Computed values

A-type La2O3, defect pair of an O vacancy and a F substitutional on O, charge -1, spin 1, on the O site with 6 La at a mean 2.73 Å and the O site with 4 La at a mean 2.39 Å, about Cs symmetry, nucleus: La with 6 O at 2.31 to 2.75 Å and 1 F at 2.93 Å, 3.71 Å from the atom with the most spin
functional: DD-PBE0 on HSE06 geometries
remark: hardly checked against measurements for such a metal; the orbital term is left out, and may be large; the isotropic part lacks core polarization
isotropic hyperfine constant a_iso of ¹³⁹La: 93.4 MHz
b(¹³⁹La) (A∥ = a_iso + 2b): 10.4 MHz